We ran optB88-vdW//r2SCAN+rVV10 on tricarbonyl(trimethylenemethane)ruthenium adsorbed on a full inhibitor layer of ethanethiol (bound by EtSH → C2H5S* + ½ H2; 5.0 per nm²), less one molecule per cell, on bare TiN(100) (1.78 nm² cell) (remark: not checked against measurements) and found that its adsorption energy for molecular (undissociated) adsorption, negative if favourable is -1.16 eV.

We ran ωB97M-V//ωB97X-D3(BJ) on the gas-phase dissociation GaCl(AsH3)⁺ → Ga(AsH3) + Cl⁺ (remark: not checked against measurements) and found that its 0 K dissociation energy is 9.30 eV.

When MoF$_6$* on tetragonal MoSi$_2$(110) (Mo/Si termination) is calculated with optB88-vdW//rev-vdW-DF2 (remark: the same calculation in rev-vdW-DF2 missed its lab check on binding energies), the free energy of adsorption with harmonic vibrational contributions at 200 °C and 10 Pa is -1.06 eV, the free energy of adsorption with harmonic vibrational contributions at 300 °C and 10 Pa is -0.83 eV and the free energy of adsorption with harmonic vibrational contributions at 400 °C and 10 Pa is -0.60 eV.

When the gas-phase ion-pair formation e⁻ + GaMe2(OMe) → GaMe2⁺ + OCH3⁻ + e⁻ is calculated with PBE0-D3(BJ)//ωB97X-D3(BJ) (remark: not checked against measurements), the 0 K thermochemical threshold energy is 8.39 eV.

We ran PBEsol on 3-atom ruthenium cluster on the (0001) surface of titanium (lowest-energy structure found, unreacted with the surface) (remark: the same calculation in r2SCAN+rVV10 missed its lab check; includes a change of the slab's own moment; the program warned about an electronic state; the slab's magnetism may be an artefact) and found that its energy released per atom when isolated adatoms aggregate into the cluster (positive if exothermic) is -0.07 eV, its reaction energy for cluster(N) → cluster(N−1) + isolated adatom, all adsorbed is -0.06 eV, its formation energy per atom with respect to bulk metal is -0.12 eV and its average energy per atom needed to remove all atoms of the cluster from the surface to vacuum as free atoms is 7.89 eV.

We ran harmonic transition-state theory on rev-vdW-DF2 on the reaction IrF5* → IrF4* + F* on Si-terminated IrSi(011) (axes b < a < c) (remark: this method missed its lab check on barriers) and found that its log10 k$_f$(200 °C) in s⁻¹ is 11.0, its log10 k$_f$(300 °C) in s⁻¹ is 11.4, its log10 k$_f$(400 °C) in s⁻¹ is 11.6 and its 300 °C reverse rate constant per site at unit coverages, log10(k/s⁻¹) is -5.8.

We ran scalar-relativistic r2SCAN on an isolated pair of neutral K and Ru atoms (lowest electronic state found, spin-unrestricted) and found that its N$_α$ − N$_β$ at R = 2.2 Å is 3, its N$_α$ − N$_β$ at R = 2.4 Å is 3 and its N$_α$ − N$_β$ at R = 2.6 Å is 3.

We ran r2SCAN on a (10$\bar{1}$4) twin boundary in TaN with the WC structure (remark: not checked against measurements; a lower structure may exist) and found that its work of separation of the interface is 4.52 J/m2.